DFT results

Q: What does r2SCAN on HSE06 geometries give for the (H_i–H_i) defect complex in hexagonal La2O3 (space group P-3m1, trigonal) (charge -1, spin 1/2, about C2 symmetry, nucleus: La with 7 O at 2.35 to 2.74 Å, 4.8 Å from the atom with the most spin, mean of 2 alike) (remark: this charge is never the stable one; the isotropic part lacks core polarization)?
A: The ¹³⁹La isotropic hyperfine coupling constant is 26.4 MHz and the ¹³⁹La dipolar hyperfine term A_dip (A∥ = A_iso + 2A_dip) is 3.94 MHz.